DFT results

a-SiO2 with an OH site density of 4.1 sites/nm², full inhibitor layer of butanoic acid (bound by nPrCOOH + OH* → C4H7O2* + H2O), 1.45 nm² cell, 3.4 molecules per nm² by r2SCAN+rVV10 (remark: one patch of a glass that a learned potential made; the slab has a lower form) => mean d(O-Si) of the bonds to the surface 1.64 Å, mean fragment charge (Bader) for the largest adsorbed piece of a molecule -0.84 e, change in the cell's dipole moment from the uninhibited surface (positive if its positive end points outward) 0.44 e Å